Hf1 Li1 Zr2 [#25], +1.5% uniaxial strain along [001], other dimensions held; GGA-PBEsol; density of electronic states g(E) within roughly 0.2 eV on either side of the Fermi level 1.242 states/eV per atom; ⟨vF⟩ 2.441 10⁵ m/s; E_strain 0.973 meV/atom; uniaxial stress σ (positive in tension) 1.264 GPa
Hf1 O8 Ti1 V2 [#44], +0.8% biaxial strain in the (001) plane; LAK; total magnetic moment per atom 0.17 μ_B/atom
O4 Ti1 W1 [#31], +2% biaxial strain in the (001) plane, other dimensions held; GGA-PBEsol; density of electronic states g(E) within roughly 0.4 eV on either side of the Fermi level 0.449 states/eV per atom; E_strain 12.91 meV/atom; avg. in-plane stress (+ = tension) 9.752 GPa
ZrSiC2 [P63mc]; PET-MAD-S 1.6+D3(BJ) (machine-learned potential); elastic modulus C44 55.37 GPa